Simulation summary

Calculations on orthorhombic Hf<sub>2</sub>ZrCo<sub>4</sub>Si<sub>4</sub> (hafnium zirconium cobalt silicide) [Immm, orthorhombic] with DFT (r2SCAN) yield an electrons per atom (filled shells, Si 3p) of 3.0 and a band centre from the Fermi level (filled shells, Si 3p) of -3.76 eV.
Calculations on Ta4NbRh [Cmmm] with DFT (r2SCAN) yield a colour CIELAB (L*) of 84, a colour CIELAB (a*) of -1, a colour CIELAB (b*) of 2 and a colour CIELAB (C*) of 2.
With hybrid DFT (HSE06), we obtain for monoclinic Li<sub>2</sub>ThGeSe<sub>4</sub> [P2/m, monoclinic] a calculated band gap of 1.54 eV.
With DFT (r2SCAN), we obtain for monoclinic NiRh<sub>6</sub>Ga intermetallic [C2/m, monoclinic] an electrons per atom (filled shells, Ni 3d) of 8.7, a band centre from the Fermi level (filled shells, Ni 3d) of -2.16 eV, an electrons per atom (filled shells, Rh 4d) of 8.2, a band centre from the Fermi level (filled shells, Rh 4d) of -3.00 eV, an electrons per atom (filled shells, Ga 4s) of 1.1 and a band centre from the Fermi level (filled shells, Ga 4s) of -7.57 eV.